When an orthorhombic Ti3B4 (001)/rhombohedral YOF (0001) stack is calculated with r2SCAN+rVV10 with HSE06 band edges (remark: this method failed a lab check: a barrier's change between two metals on one substrate), the n-type Schottky barrier is 1.11 eV and the p-type Schottky barrier is 5.55 eV.

We ran r2SCAN+rVV10 with HSE06 band edges on Fm-3m Pd(111) on P63/mmc BaNiO3(10-10) (remark: this method failed a lab check: a barrier's change between two metals on one substrate) and found that its n-type Schottky barrier is 0.825 eV and its p-type Schottky barrier is 2.37 eV.

When a TaN (11-20) (P-6m2)/tetragonal AgInS2 (103) stack, coincidence cell 2 is calculated with r2SCAN+rVV10 with HSE06 band edges (remark: this method failed a lab check: a barrier's change between two metals on one substrate), the n-type Schottky barrier is 0.214 eV and the p-type Schottky barrier is 1.24 eV.

We ran r2SCAN+rVV10 with HSE06 band edges on Pmmn Ag3Sn(021) on Cm B4C(010) (remark: this method failed a lab check: a barrier's change between two metals on one substrate) and found that its n-type Schottky barrier is 2.07 eV and its p-type Schottky barrier is 1.71 eV.

We ran r2SCAN+rVV10 with HSE06 band edges on Fm-3m Pb(111) on Fm-3m SrS(100) (remark: this method failed a lab check: a barrier's change between two metals on one substrate) and found that its n-type Schottky barrier is 1.03 eV and its p-type Schottky barrier is 2.38 eV.

When an orthorhombic Pd2B (010)/tetragonal BaZrN2 (001) stack is calculated with r2SCAN+rVV10 with HSE06 band edges (remark: this method failed a lab check: a barrier's change between two metals on one substrate), the n-type Schottky barrier is 0.950 eV and the p-type Schottky barrier is 1.03 eV.

We ran r2SCAN+rVV10 with HSE06 band edges on In(101) on BaO-ended BaZrO3(001) (cubic perovskite structure) and found that its n-type Schottky barrier is 1.11 eV.

When the Al2O3 (01−12) (corundum structure)/Ni (111) interface is calculated with r2SCAN+rVV10 with HSE06 band edges, the n-type Schottky barrier is 4.29 eV. In experiments on Ni on Al2O3, the Schottky barrier for electrons is 3.5 eV (approximate, MOCVD film on GaN, reverse bias -1 V, thermal I-V activation energy).

We ran r2SCAN with hybrid band edges on a-Ge2Sc2O7/GaN (remark: a learned potential made the glass; this method failed a lab check: barrier for electrons) and found that its electron tunneling barrier is 1.66 eV.

When a L12 HfIr3 (100)/rock-salt TmN (100) stack is calculated with r2SCAN+rVV10 with HSE06 band edges (remark: this method failed a lab check: a barrier's change between two metals on one substrate; 4f levels left out), the n-type Schottky barrier is 0.372 eV and the p-type Schottky barrier is 0.563 eV.

We ran r2SCAN+rVV10 with HSE06 band edges on a hexagonal Ru (0001)/cubic antiperovskite Ca3PN (110) stack (remark: this method failed a lab check: a barrier's change between two metals on one substrate) and found that its n-type Schottky barrier is 1.65 eV and its p-type Schottky barrier is -0.0330 eV.

We ran r2SCAN+rVV10 with HSE06 band edges on a D022 NbGa3 (101)/hexagonal CdSe (11-20) stack (remark: this method failed a lab check: a barrier's change between two metals on one substrate) and found that its n-type Schottky barrier is -0.188 eV and its p-type Schottky barrier is 1.65 eV.

We ran r2SCAN+rVV10 with HSE06 band edges on Fm-3m Ni(111) on Fm-3m NiO(100) (remark: this method failed a lab check: a barrier's change between two metals on one substrate) and found that its n-type Schottky barrier is 2.46 eV and its p-type Schottky barrier is 2.16 eV.

We ran r2SCAN+rVV10 with HSE06 band edges on an orthorhombic CrB (010)/orthorhombic Te2SO7 (010) stack, coincidence cell 2 (remark: this method failed a lab check: a barrier's change between two metals on one substrate) and found that its n-type Schottky barrier is 4.18 eV and its p-type Schottky barrier is 0.650 eV.

When a trigonal TiSe2 (0001)/hexagonal NaO (0001) stack is calculated with r2SCAN+rVV10 with HSE06 band edges (remark: this method failed a lab check: a barrier's change between two metals on one substrate), the n-type Schottky barrier is 3.13 eV and the p-type Schottky barrier is 0.844 eV.

We ran r2SCAN+rVV10 with HSE06 band edges on an orthorhombic RuB2 (110)/rock-salt LiH (100) stack (remark: this method failed a lab check: a barrier's change between two metals on one substrate) and found that its n-type Schottky barrier is 2.00 eV and its p-type Schottky barrier is 1.97 eV.